Computed values

Compound; Case; Method; Remark; Result
titanium disilicide (010) [Cmcm]/BiGaO3 (100) stack; -; r²SCAN+rVV10; this method failed a lab check: work of separation; work of separation per unit area 2.12 J/m^2
P4/nmm Ta2Se(001) on F-43m CuBr(110); -; r²SCAN+rVV10 with HSE06 band edges; this method failed a lab check: a barrier's change between two metals on one substrate; "E_c − E_F at the interface 0.77 eV; E_F − E_v at the interface 1.42 eV"
PtTi on amorphous Al2O3; -; r2SCAN; "a learned potential made the glass; this method failed a lab check: effective work function on HfO₂"; effective gate work function φ_m,eff 3.979 eV
P-6m2 MoC(10-11) on P4/nmm BiOF(001); -; r²SCAN+rVV10; -; "minimum interfacial distance 2.20 angstrom; interface dipole potential step ΔV 0.65 eV"
amorphous Sc0.6Zr0.4O1.7 gate dielectric on gallium nitride; -; r²SCAN with hybrid band edges; "a learned potential made the glass; this method failed a lab check: barrier for electrons"; electron barrier height 1.261 eV
CaAu5 contact on 3C-SiC (110); -; r2SCAN; -; interface energy per unit area 1.90 J/m^2
junction between Pb0.5Ba0.5TiO3 and potassium metaantimonate (substrate: SrTiO3(001)); -; a dielectric-dependent hybrid with spin–orbit coupling; this method failed a lab check: barrier for electrons; conduction band offset ΔE_c (positive if lower in Pb0.5Ba0.5TiO3) -2.552 eV
I-42d MgSiAs2(001) on P-4m2 InGaAs2(001) [zincblende (100)], fit 2; -; r²SCAN+rVV10 with HSE06 band edges; not checked against measurements; "valence band offset ΔE_v (positive if lower in InGaAs2) -0.48 eV; conduction band offset ΔE_c (positive if lower in InGaAs2) 0.72 eV"
cubic carbon (111)/bcc tungsten (111) stack; -; r²SCAN+rVV10; this method missed its lab check; static relative permittivity of the film normal to the interface 5.88
lanthanum fluorosulfide (001) covered by boron arsenide (110); -; r²SCAN+rVV10 with HSE06 band edges; -; "valence band offset ΔE_v (positive if lower in LaSF) 2.19 eV; conduction band offset ΔE_c (positive if lower in LaSF) 1.59 eV"
P in place of Si at the interface of C54-TiSi2(010) on Si(001); 0.67×10¹⁴ per cm²; r2SCAN; "a nearly equal site gives another shift; the contact is strongly strained; the reference site may not be converged; an idealized interface; this method failed its lab check"; "interface segregation energy E_seg with respect to bulk Si -0.93 eV; dopant segregation energy, C54 TiSi2 bulk to interface -0.16 eV"
interstitial H at the SiO2/4H-SiC(0001) interface; 1.74×10¹⁴ atoms/cm²; r2SCAN; "an idealized interface; this method failed its lab check"; energy change on moving the dopant from bulk 4H-SiC to the interface -0.97 eV
Er5Ga3 contact on zinc oxide (0001); -; r2SCAN; -; interface energy per unit area -5.53 J/m^2
InGaN2 (010) [wurtzite (10-10)] covered by BaCu2O2 (100); -; r²SCAN+rVV10 with HSE06 band edges; -; "valence band offset ΔE_v (positive if lower in InGaN2) 0.35 eV; conduction band offset ΔE_c (positive if lower in InGaN2) 1.34 eV"
Fm-3m Ir(111) on C2/c CaGa4O7(100); -; r²SCAN+rVV10; -; "minimum interfacial distance 2.04 angstrom; interface dipole potential step ΔV -0.01 eV"
strontium peroxide (001) covered by indium oxide (100); -; r²SCAN+rVV10 with HSE06 band edges; -; "valence band offset ΔE_v (positive if lower in SrO2) -0.36 eV; conduction band offset ΔE_c (positive if lower in SrO2) -2.46 eV"